Computed values

r²SCAN predicts that orthorhombic MgHgCdS$_{3}$ (magnesium mercury cadmium sulfide) (Imm2) (remark: without LO-TO splitting) has a highest phonon wavenumber at q = 0 (without LO–TO splitting) of 346 cm^-1.

AM05 gives cubic Y$_{3}$Si (yttrium silicide) (Pm$\bar{3}$m) a ΔH$_{f}$ of -0.30 eV atom⁻¹.

TASK gives rhombohedral Cd$_{4}$MgSeTe$_{4}$ (R3m) a calculated VBM–CBM gap of 1.81 eV.

WC gives rhombohedral ScGa$_{2}$AlO$_{6}$ (scandium gallium aluminum oxide) (R$\bar{3}$) (remark: doubtful: it includes the strain energy of another functional's geometry) a ΔH$_{f}$ of -2.71 eV atom⁻¹.

DD-RSH-CAM predicts that trigonal Cd$_{2}$Zn$_{4}$S$_{3}$Se$_{3}$ (P3m1) has a calculated lowest direct band-gap energy E$_{dir}$ of 2.222 eV.

PBEsol predicts that orthorhombic Al$_{3}$NP$_{2}$ (Imm2) has a density of 2.642 g/cm3, an average nearest-neighbor distance of 2.065 angstrom, a unit-cell parameter a of 3.590 angstrom, a b lattice parameter of 10.92 angstrom, a lattice constant c of 5.031 angstrom and an avg. 1NN shell distance (Al site) of 1.969 angstrom.

PET-OMat-S (machine-learned potential) gives monoclinic Mg-Ag-Al compound MgAgAl$_{4}$ (C2/m) (+2.4% biaxial strain in (001), no Poisson relaxation) a lowest ω$_{opt}$(Γ) (< 0 if imaginary) of 64.90 cm^-1.

PBEsol gives monoclinic In$_{2}$SnGeS$_{4}$ (P2/m) an average volume per atom of 21.6 Å³/atom.

Experimentally, SnSe (Pnma) has a formation enthalpy of -94.1 kJ/mol (298 K). PET-OMAD-S (machine-learned potential) gives orthorhombic SnSe (tin selenide) (Cmc2$_{1}$) (remark: doubtful: it includes the strain energy of another functional's geometry) a ΔH$_{f}$ of -0.43 eV atom⁻¹.

PBEsol predicts that tetragonal Pb$_{2}$Fe$_{2}$OS$_{2}$F$_{2}$ (I4/mmm) (-1% biaxial strain parallel to (001)) has an average volume per atom of 15.6 Å³/atom.

SCAN+rVV10 predicts that tetragonal Ta$_{4}$AlGe (tantalum aluminum germanide) (I422) has an average volume per atom of 16.5 Å³/atom.

r²SCAN predicts that TaVWRu (P4mm) (-1.5% uniaxial strain along [110]) (remark: without LO-TO splitting) has a highest phonon wavenumber at q = 0 (without LO–TO splitting) of 308 cm^-1.